| compound | case | functional | remark | result |
|---|---|---|---|---|
| reaction Ni(CH2CHCH2)(Cp)* → Ni(cyclo[CCHCHCHCH])(CH2CHCH2)* + H* on Al/Ni-terminated NiAl(110) precovered with 22.4 Ni per nm² | slab cell with a surface area of 0.94 nm² | harmonic transition-state theory on r²SCAN+rVV10//rev-vdW-DF2 | the same calculation in rev-vdW-DF2 missed its lab check on clean surfaces' barriers; the barrier may be too high, as the path starts above the reactants' lowest state; may include the slab's own magnetism; only an estimate, as no saddle converged; may be too fast, as any rise to the separated fragments isn't counted | log10 of the reaction probability per incident gas molecule at 300 °C 0.0 |
| bond scission in (CH3)2NNH2* to give N(CH3)2* and NH2* on Ir(111) with a pre-existing CH2CHCH2 adlayer of density 2.9 nm⁻² | simulation cell of 1.03 nm² in the surface plane | harmonic transition-state theory on rev-vdW-DF2 | this method missed its lab check on clean surfaces' barriers; the layer rearranges into a higher form than its reference, and a lower one may exist; any barrier to entering the layer is left out; may be too fast, as any rise to the separated fragments isn't counted | log10 of the unblocked reaction probability per gas-surface encounter at 300 °C (no blocking by the layer) 0.0 |
| the reaction BH3* → BH2* + H* on Mo(110) precovered with 2.7 N(CH3)2 per nm² | 1.12 nm² cell | harmonic transition-state theory on r²SCAN+rVV10//rev-vdW-DF2 | the same calculation in rev-vdW-DF2 missed its lab check on clean surfaces' barriers; any barrier to entering the layer is left out | log10 of the unblocked reaction probability per gas-surface encounter at 300 °C (no blocking by the layer) 0.0 |
| bond-breaking step RhCl(CO)$_2$* → Rh(CO)$_2$* + chlorine adatom on rhodium (211) with a preadsorbed CO density of 7.5 nm⁻² | slab cell with a surface area of 1.07 nm² | harmonic transition-state theory on RPBE//rev-vdW-DF2 | any barrier to entering the layer is left out; may be too fast, as any rise to the separated fragments isn't counted | log10 of the unblocked reaction probability per gas-surface encounter at 300 °C (no blocking by the layer) -6.0 |
| Al(CH$_3$)$_2$Cl_ad → Al(CH$_3$)Cl_ad + CH$_3$_ad on F-precovered Al$_3$Ta(110) (Al-term., 15.1 F_ad/nm²) | slab cell with a surface area of 1.4 nm² | harmonic transition-state theory on RPBE//rev-vdW-DF2 | the layer has a lower arrangement that the search missed; the saddle has no imaginary mode on a rigid slab; the surface itself rearranges; counts from the reactant's rearranged layer; the search may have missed a lower arrangement of the layer; may include a further rebuilding of the surface; any barrier to entering the layer is left out; may be too fast, as any rise to the separated fragments isn't counted | log10 of the unblocked reaction probability per gas-surface encounter at 300 °C (no blocking by the layer) -19.1 |
| the reaction Ru(hfac)2(CO)2* → Ru(hfac)2(CO)* + CO* on Ru(0001) precovered with 3.8 CO per nm² | 1.59 nm² cell, hfac: hexafluoroacetylacetonate | harmonic transition-state theory on rev-vdW-DF2 | this method missed its lab check on clean surfaces' barriers; any barrier to entering the layer is left out; may be too fast, as any rise to the separated fragments isn't counted | log10 of the unblocked reaction probability per gas-surface encounter at 300 °C (no blocking by the layer) 0.0 |
| MoO$_2$Cl$_2$* dissociation into MoO$_2$Cl* and Cl* on Si-terminated Mo$_3$Si(110) with 11.8 preadsorbed O atoms per nm² | slab cell with a surface area of 1.35 nm² | harmonic transition-state theory on r²SCAN+rVV10//rev-vdW-DF2 | the same calculation in rev-vdW-DF2 missed its lab check on clean surfaces' barriers; the layer has a lower arrangement that the search missed; the surface itself rearranges; the layer rearranges into a higher form than its reference, and a lower one may exist; any barrier to entering the layer is left out | log10 of the unblocked reaction probability per gas-surface encounter at 300 °C (no blocking by the layer) 0.0 |
| reaction TiCpCl3* → Ti(cyclo[CCHCHCHCH])Cl3* + H* on Si-terminated C54-TiSi2(111) precovered with 3.3 (Cp) per nm² | slab cell with a surface area of 1.82 nm² | harmonic transition-state theory on RPBE//rev-vdW-DF2 | a lower path may have been missed; may be too fast, as any rise to the separated fragments isn't counted | log10 of the unblocked reaction probability per gas-surface encounter at 300 °C (no blocking by the layer) -34.2 |
| Si$_3$H$_8$* dissociation to SiH$_3$SiH$_2$SiH$_2$* and H* on the Ni/Si-terminated NiSi(111) surface at a preadsorbed Cl coverage of 6.9 nm⁻² | slab cell with a surface area of 1.16 nm² | harmonic transition-state theory on r²SCAN+rVV10//rev-vdW-DF2 | the same calculation in rev-vdW-DF2 missed its lab check on clean surfaces' barriers; any barrier to entering the layer is left out | log10 of the unblocked reaction probability per gas-surface encounter at 300 °C (no blocking by the layer) -1.9 |
| reaction Cu(hfac)(cod)* → Cu(CF3C(O)CC(CF3)O)(cod)* + H* on Al-terminated θ-CuAl2(001) precovered with 1.6 hfac per nm² | 1.83 nm² cell, cod: 1,5-cyclooctadiene, hfac: hexafluoroacetylacetonate | harmonic transition-state theory on r²SCAN+rVV10//rev-vdW-DF2 | the same calculation in rev-vdW-DF2 missed its lab check on clean surfaces' barriers; the surface itself rearranges; the layer rearranges into a higher form than its reference, and a lower one may exist; may be too fast, as any rise to the separated fragments isn't counted | log10 of the unblocked reaction probability per gas-surface encounter at 300 °C (no blocking by the layer) -0.1 |
| the reaction Sc(MeCp)3* → Sc(MeCp)2* + (MeCp)* on Al/Sc-terminated Al3Sc(111) precovered with 15.3 Al per nm² | 2.03 nm² cell | harmonic transition-state theory on rev-vdW-DF2 | this method missed its lab check on clean surfaces' barriers; the barrier may be too high, as the path starts above the reactants' lowest state; only an estimate, as no saddle converged; may be too fast, as any rise to the separated fragments isn't counted | log10 of the reaction probability per incident gas molecule at 300 °C -3.4 |
| H$_2$O(ads) → OH(ads) + H(ads) on Si-terminated IrSi(011), axes b < a < c, at an Si precoverage of 15.3 nm⁻² | slab cell with a surface area of 1.57 nm² | harmonic transition-state theory on rev-vdW-DF2 | this method missed its lab check on clean surfaces' barriers; the layer is metastable | log10 of the reaction probability per incident gas molecule at 300 °C -0.5 |